{"formula": "body-centered cubic germanium", "sg": "Im-3m", "xc": "DFT (LDA)", "average DOS within approximately ±0.2 eV of the Fermi level [states/eV per atom]": 0.489, "⟨vF⟩ [10⁵ m/s]": 15.76}